Calculated properties

r2SCAN run on Al5P3As2 (R3m), Sn substituting for As (site 1 of 2), 1 in 6 (remark: doubtful: the moment doesn't fit the electron count, so bands are partly filled on this k-mesh) finished: net spin magnetization integrated over the cell = 0.556 Bohr magnetons, maximum spin magnetic moment on a single atom = 0.134 Bohr magnetons